DFT results

indium gallium zinc oxide [R3m, #160], Ba(Ga) defect; DD-RSH-CAM; Δr(Ba) from the lattice site, q = +1: 0.34 angstrom